Simulation summary

Q: What does vdW-DF give for a 3R-calcium disilicide(11-20) slab (5.7 Å thick layer)?
A: The surface energy γ is 1.06 J m-2.

Q: What does PBE give for a beta-GaAlO3(001) slab (22.4 Å thick layer)?
A: The surface energy γ is 1.94 J m-2.

Task: estimate the MACE-MPA-0+D3(BJ) (machine-learned potential) result for a zinc-blende magnesium selenide(110) slab (8.4 Å thick layer).
Answer: surface energy γ 0.64 J m-2

Q: What does PET-MAD-S 1.6+D3(BJ) (machine-learned potential) give for a Mg2CdO3(100) slab (C2/m, #12) (19.8 Å thick layer)?
A: The surface energy γ is 0.95 J m-2.

Task: estimate the PBE result for the (110) surface of Sc2GaAlN4 (P4/mmm) (10.8 Å film) (remark: doubtful: it includes the strain energy of another functional's geometry).
Answer: surface energy γ 0.83 J m-2

Q: What does LDA give for an ordered Mg0.5Cd0.5Se(11-20) slab (P3m1, #156) (8.5 Å thick layer) (remark: doubtful: it includes the strain energy of another functional's geometry)?
A: The surface energy γ is 0.49 J m-2.

Task: estimate the PBE result for a C54 titanium disilicide(001) slab (10.6 Å thick layer) (remark: doubtful: it includes the strain energy of another functional's geometry).
Answer: surface energy γ 1.85 J m-2

Task: estimate the PET-OMat-S (machine-learned potential) result for a Co2Cu(001) slab (P2/m, #10) (18.5 Å thick layer).
Answer: surface energy γ 1.67 J m-2

Task: estimate the AM05 result for a NiZnInBi(11-20) slab (P3m1, #156) (8.6 Å thick layer) (remark: doubtful: it includes the strain energy of another functional's geometry).
Answer: surface energy γ 0.92 J m-2

Q: What does PBE give for a Cd3SSeTe(010) slab (Imm2, #44) (8.9 Å thick layer)?
A: The surface energy γ is 0.24 J m-2.

Q: What does r2SCAN give for a wurtzite zinc oxide(10-10) slab (14.2 Å thick layer)?
A: The surface energy γ is 1.11 J m-2.

Q: What does PBE give for the (11-20) surface of CdZnTe2 (R3m) (6.8 Å film)?
A: The surface energy γ is 0.22 J m-2.

Q: What does r2SCAN+D4 give for the (100) surface of Cd2HgTe3 (I-4m2) (9.4 Å film) (remark: doubtful: it includes the strain energy of another functional's geometry)?
A: The surface energy γ is 0.29 J m-2.

Task: estimate the r2SCAN result for a WRuO4(100) slab (Cmmm, #65) (10.1 Å thick layer) (remark: doubtful: it includes the strain energy of another functional's geometry).
Answer: surface energy γ 1.77 J m-2

Task: estimate the PBEsol result for a BiNbTe4(110) slab (Imma, #74) (5.7 Å thick layer).
Answer: surface energy γ 0.25 J m-2

Task: estimate the r2SCAN result for an Al4GeO8(001) slab (C2/m, #12) (22.8 Å thick layer).
Answer: surface energy γ 1.74 J m-2